Simulation summary

According to r2SCAN+U, lithium nickel manganese oxide (Li5NiMn2O8) in C2/m has an electron mass (along b) of 2.0 m_e, an electron mass (at 9° from c) of 2.1 m_e and an electron mass (at 9° from the normal to the bc plane) of 8.7 m_e.

At the r2SCAN meta-GGA level, potassium ruthenium oxide (K2RuO4) in Pnma shows an electron mass (along a) of 24 m_e.

At the r2SCAN+rVV10 level, Rb2PaI5Br in I4mm shows an electron mass (in the ab plane) of 21 m_e and an electron mass (along c) of 11 m_e.

According to r2SCAN meta-GGA, Zn2TiF8 in C2/m has an electron mass (at 4° from a) of 6.9 m_e, an electron mass (along b) of 9.2 m_e and an electron mass (at 4° from the normal to the ab plane) of 11 m_e.

At the r2SCAN meta-GGA level, LiAcSbH in P3m1 shows an electron mass (in the ab plane) of 0.29 m_e and an electron mass (along c) of 0.55 m_e.

According to r2SCAN+rVV10, Cs5I4Cl in Immm has an electron mass (along b) of 0.37 m_e, an electron mass (along c) of 0.38 m_e and an electron mass (along a) of 0.39 m_e.

According to r2SCAN meta-GGA, Rb2SrAs2O6 in C2/m has an electron mass (at 19° from [101]) of 2.0 m_e and an electron mass (across that direction) of 0.78 m_e.

According to r2SCAN+rVV10, C7H4N3OTl in P-1 has an electron mass (at 13° from [1−11]) of 1.8 m_e, an electron mass (at 34° from a) of 2.5 m_e and an electron mass (at 28° from [1−1−1]) of 5.8 m_e.

According to r2SCAN+rVV10, Mg2SiSe4 in I-42m has an electron mass (in the ab plane) of 1.2 m_e and an electron mass (along c) of 0.62 m_e.

At the r2SCAN meta-GGA level, BaB4Se7 in Pmn21 shows an electron mass (along a) of 0.34 m_e, an electron mass (along c) of 0.85 m_e and an electron mass (along b) of 2.5 m_e.

According to r2SCAN meta-GGA, Na5GeAs3 in P21/c has an electron mass (along b) of 0.58 m_e, an electron mass (normal to the ab plane) of 0.65 m_e and an electron mass (along a) of 5.0 m_e.

According to r2SCAN meta-GGA, Sr2SnSe3F2 in Pnma has an electron mass (along a) of 0.61 m_e, an electron mass (along c) of 0.70 m_e and an electron mass (along b) of 0.97 m_e.

At the r2SCAN+rVV10 level, europium bromide (EuBr2) in P-3m1 shows an electron mass (in the ab plane) of 0.56 m_e and an electron mass (along c) of 1.3 m_e.

According to r2SCAN meta-GGA, CsNbB2O6 in Pmn21 has an electron mass (along b) of 0.74 m_e, an electron mass (along c) of 1.2 m_e and an electron mass (along a) of 1.8 m_e.

At the r2SCAN+rVV10 level, C6H10CdN4O8S2 in P21/c shows an electron mass (along c) of 1.9 m_e, an electron mass (normal to the bc plane) of 4.7 m_e and an electron mass (along b) of 5.2 m_e.

At the r2SCAN+U+rVV10 level, HgVSbCl6 in P312 shows an electron mass (in the ab plane) of 4.1 m_e.

According to r2SCAN+rVV10, KBiGeS4 in P21/c has an electron mass (at 8° from a) of 0.39 m_e, an electron mass (along b) of 0.51 m_e and an electron mass (at 8° from the normal to the ab plane) of 4.6 m_e.

At the r2SCAN+rVV10 level, CsLiMgPo2 in I-4m2 shows an electron mass (in the ab plane) of 0.17 m_e and an electron mass (along c) of 0.18 m_e.

According to r2SCAN+U, CaFe2Ti2(PO4)6 in R3 has an electron mass (in the ab plane) of 8.8 m_e and an electron mass (along c) of 5.3 m_e.

According to r2SCAN+U, CaCdMnF6 in P42nm has an electron mass (in the ab plane) of 0.57 m_e and an electron mass (along c) of 0.54 m_e.

At the r2SCAN meta-GGA level, lithium cobalt titanium selenide (LiCoTiSe3) in P21/m shows an electron mass (along b) of 0.57 m_e, an electron mass (along a) of 2.5 m_e and an electron mass (normal to the ab plane) of 6.0 m_e.

At the r2SCAN+rVV10 level, C11H13N3O3 in P-1 shows an electron mass (at 2° from c) of 29 m_e.

According to r2SCAN meta-GGA, francium lutetium fluoride (FrLuF4) in C2/c has an electron mass (at 3° from c) of 0.46 m_e, an electron mass (along b) of 0.49 m_e and an electron mass (at 3° from the normal to the bc plane) of 0.57 m_e.

According to r2SCAN+rVV10, cesium cerium tin selenide (Cs2CeSnSe4) in P2/m has an electron mass (along b) of 5.8 m_e.